H2S on an a-Si3N4 slab with 4.3 F and 4.3 NH groups per nm², molecular adsorption, coverage 0.86 nm⁻² by CCSD(T)-corrected RPA+rSE//r2SCAN+rVV10 (remark: not checked against measurements; one small patch, and a learned potential made the glass; the surface is metastable, as it has a lower form) → binding energy to the surface (negative if bound) -0.38 eV
unsupported (-111) nanosheet comprising 5 cationic layers of m-HfO2 (P21/c), 2×1 lateral cell, bare surfaces by one-shot HSE06 on r2SCAN+rVV10 orbitals and geometries (remark: not checked against measurements; the k-mesh can miss a band edge) → ionisation energy I (mean of top and bottom faces) 7.60 eV, electron affinity averaged over both surfaces 2.16 eV, theoretical E_g (counting any surface states) 5.44 eV
loss of Cl⁻ from WOCl on gas-phase electron attachment to leave neutral WO by ωB97M-V//ωB97X-D3(BJ) (remark: not checked against measurements; a ground state's spin is unsure) → minimum energy thermochemically required for the reaction at 0 K 0.84 eV
CoOCp adsorbed on Co(0001) by optB88-vdW//rev-vdW-DF2 (remark: the same calculation in rev-vdW-DF2 missed its lab check) → energy of formation from Co(s), CH4(g), H2O(g) and H2(g) 4.68 eV
non-crystalline In2O3, O atom (neighbours In at 2.06 Å (which has 5 O), In at 2.26 Å (6 O), In at 2.33 Å (6 O), In at 2.37 Å (6 O)), pristine, quenched model 3 by HSE06 ΔSCF on r2SCAN geometries (remark: not checked against measurements; a learned potential made the glass) → O 1s binding energy relative to the average for oxygen in the defect-free film -0.02 eV
O vacancy near the interface of Hf0.5Zr0.5O2/SiO2 on Si(001), 1.7 Å into the amorphous SiO2 from interface 3, the second interface of SiO2 with Hf0.5Zr0.5O2, at a site bonded to 2 Si by hybrid DFT (HSE06) (remark: one site in one model; not converged with the cell's size; this method missed its lab check) → effective correlation energy U (negative for negative-U behavior), charge state +1 -1.92 eV
SiCl2F2 adsorbed on Ni-terminated δ-Ni2Si(100) (axes b < a < c) by rev-vdW-DF2 (remark: this method missed its lab check) → ΔE_ads (negative for stable adsorption) -0.75 eV, formation energy with HF(g), SiH4(g), HCl(g) and H2(g) as reference species -4.88 eV
the Σ39 (752)[-111] symmetric tilt grain boundary in diamond-cubic Si by DFT (r2SCAN) → nearest-neighbor Si-Si distance 2.29 angstrom
dissociation of adsorbed CNH into adsorbed CN and H on W(110) by harmonic transition-state theory on rev-vdW-DF2 (remark: this method missed its lab check on barriers) → base-10 logarithm of the forward reaction rate constant in s⁻¹ at 200 °C 4.2, base-10 logarithm of the forward reaction rate constant in s⁻¹ at 300 °C 5.8, base-10 logarithm of the forward reaction rate constant in s⁻¹ at 400 °C 6.9, log10 k_b (s⁻¹ per site, unit coverages) at 300 °C -2.3
wurtzite AlN with Zn on 8.33% of the cation sites and V on 4.17% of the cation sites, stress-free, one quasi-random Al42Zn4V2N48 cell by r2SCAN+rVV10 (remark: this method missed its lab check) → high-frequency dielectric constant perpendicular to the c axis 4.67, optical dielectric constant along the c-axis 4.88
the reaction MoOCl3* + Si* → MoOCl2* + SiCl* on Mo(110) by harmonic transition-state theory on rev-vdW-DF2 (remark: this method missed its lab check on barriers) → base-10 logarithm of the per-site forward rate constant in s⁻¹ at 200 °C and unit coverages -0.5, base-10 logarithm of the per-site forward rate constant in s⁻¹ at 300 °C and unit coverages 1.9, base-10 logarithm of the per-site forward rate constant in s⁻¹ at 400 °C and unit coverages 3.5, log10 k_b (s⁻¹ per site, unit coverages) at 300 °C 5.6
AlN(10-10) slab with each top Al terminated by a single NH2 and each top N by a single H, C atom (in C4H10AlO; bonded to 3 H and C; one of 2 alike) of the adsorbed product of the step N-H* + AlMe2(OiPr) → N-AlMe(OiPr)* + CH4, areal coverage of 1.08 per square nanometer by r2SCAN+rVV10 (remark: the product may have lower forms) → C–H bond length 1.09 angstrom, r(C-C) 1.52 angstrom, vertical offset Δz from the highest non-H atom of the pre-adsorption surface 2.3 angstrom